DFT results

reactant complex of the gas-phase reaction Hf(CH3O)3Cp + B(OH)(OSiH3)2 → Hf(OB(OSiH3)2)(CH3O)3 + CpH, singlet; second reactant: a molecular model of boron's hydroxyl; surface modeled: silica by PBE0-D3(BJ)//ωB97X-D3(BJ) (remark: not checked against measurements) -> H_rel (298 K, separated reactants as zero) -74.7 kJ mol⁻¹
precursor complex in the gas-phase ligand metathesis of AlF3 with Al(CH3)2Cl giving AlClF2 and Al(CH3)2F, 2S+1 = 1 by PBE0-D3(BJ)//ωB97X-D3(BJ) (remark: not checked against measurements) -> H_rel (298 K, separated reactants as zero) -149.9 kJ mol⁻¹